Calculated properties

Mg3 Sc3 Y1 (P63/m) by r2SCAN meta-GGA → mean atomic volume 25.2 Å3/atom
Ag1 Au1 Cl6 Fr2 (100) (I4/mmm), 3.6 Å film by HISS (remark: doubtful: it includes the strain energy of another functional's geometry) → γ_surf 0.10 J/m^2
Sc2VC2 (C2/c), (110) surface, 9.1 Å film by r2SCAN meta-GGA → work function Φ 2.60 eV
PtGaAl4 (I41/amd), (110) surface, 8.4 Å film by HSE06 hybrid DFT → computed electronic band gap 0.00 eV
Cd5 S4 Se2 Zn1 (P1), bromine replacing sulfur (Br_S) (site 1 of 4), 1 in 8 by HSE06 hybrid DFT → energy of substitution 1.29 eV
Mg3Zn3S2Te4 (P1), Cu substituting for Mg (next to 2 S and 2 Te), 1 in 9 by PET-OMat-S (machine-learned potential) → energy of substitution 2.11 eV
Cd5 Se5 Te1 Zn1 (Pmm2), neutral vacant cadmium site (Va_Cd) (site 3 of 5), 24-atom cell by GGA-PBEsol → computed maximum bandgap in the neighbourhood of the Fermi energy 0.824 eV, computed energy separation between the highest filled and lowest empty states 0.824 eV
Ba1 Ca4 Sr8, (100)-oriented film, about 7 Å thick (on the ordered crystal's own axes), with Na for the outermost Ca by GGA-PBEsol → computed electronic band gap 0.00 eV